MS0 run on iron tetrafluoride (#65), +0.75% [100] uniaxial strain (remark: not the ground state) finished: total magnetic moment per atom = 0.00 μ_B/atom
r2SCAN+rVV10 run on wolframite-type nickel molybdate, (010) plane strained biaxially by -2% (remark: not the ground state) finished: total magnetic moment per atom = 0.33 μ_B/atom
DFT-PBEsol run on Co3GeAl2 (#123) finished: total magnetic moment per atom = 0.21 μ_B/atom
BEEF-vdW run on Sr6AlFeO2 (Fm-3m), -1.5% uniaxial strain along [111] finished: total magnetic moment per atom = 0.10 μ_B/atom
DFT-HSE06 run on VSn3S5Se3 (#6) finished: total magnetic moment per atom = 0.08 μ_B/atom
WC run on iron monoaluminide (#74), (001) plane strained biaxially by +3% finished: total magnetic moment per atom = 0.97 μ_B/atom
SOGGA run on NaCl-type chromium monocarbide, (110) plane strained biaxially by +0.8% finished: total magnetic moment per atom = 0.35 μ_B/atom
DFT-r2SCAN run on LiFeBr4 (#82) finished: total magnetic moment per atom = 0.83 μ_B/atom
DFT-HSE06 run on PrPdSn (#189) finished: total magnetic moment per atom = 0.70 μ_B/atom
DFT-PBEsol run on MgMnAu3Sn (#160) (remark: not the ground state) finished: total magnetic moment per atom = 0.70 μ_B/atom
DFT-PBEsol run on FeCo2Ga (#225), +2.4% biaxial strain parallel to (001), zero out-of-plane strain finished: total magnetic moment per atom = 1.26 μ_B/atom; vs measured: unstrained FeCo2Ga (Fm-3m): saturation moment per atom 1.3 μB (low temperature compared to Tc, SQUID magnetometry)
DFT (LDA) run on Mn2FeSi (F-43m) (remark: not the ground state; doubtful) finished: total magnetic moment per atom = 0.51 μ_B/atom